First-principles data

zinc-blende InAs, nickel substitutional on indium, 1×10^20 uncharged defects per cm³, each with 3 unpaired electrons / PBEsol (partly with r²SCAN force constants) + T-matrix and Boltzmann transport (remark: the same calculation in r2SCAN missed its lab check; leaves out scattering by the defect's spin or reorientation; the change in the bonds probably reaches beyond the atoms calculated; from a small supercell, whose images affect the defect strongly; the host's gap nearly or wholly closes in this functional; sensitive to a small gap between the defect's levels) / lattice thermal conductivity at 300 K (free paths limited by boundaries to 20 nm) 2.57 W/(m K) / lattice thermal conductivity at 300 K (free paths limited by boundaries to 100 nm) 4.92 W/(m K) / lattice thermal conductivity at 300 K (free paths limited by boundaries to 1000 nm) 8.95 W/(m K)
H interstitial near the amorphous HfO₂/amorphous Al₂O₃ interface, 1.0 Å from interface 1 on the amorphous Al₂O₃ side, bonded to 1 O when charged +1 and to 1 Al + 1 Hf when charged -1, E_F at the valence-band top of amorphous HfO₂, relative to molecular H₂ / HISS (remark: one site in one model; not checked against measurements) / formation energy (charge +1) -3.65 eV / formation energy (charge -1) 5.01 eV